DFT results

At the rSCAN level, Ge2 Ni1 Zr1 in Pmn2$_{1}$ shows a calculated band gap of 0.00 eV.

At the r2SCAN level, Cd2 Se3 Zn1 in Imm2 shows a mean electron mass of 0.10 electron masses.

At the PBE level, Nb1 O6 Sn1 Sr1 Ti1 in F$\bar{4}$3m (-0.75% biaxial strain in the (001) plane) shows a volume of 12.7 Å³ per atom.

At the r2SCAN level, Cu1 H3 K1 in I4/mcm (-1.2% uniaxial strain along [110]) shows a volume of 12.0 Å³ per atom.